According to SevenNet-0 (machine-learned potential), an O_i⁰ center in chalcopyrite copper aluminum sulfide (32-atom cell, from the pure elements) (remark: doubtful) has a defect formation enthalpy ΔH_f of -0.92 eV.
At the HSE06@PBE level, Cs2HfS3 (No. 11) shows a calculated minimum direct band gap of 2.535 eV.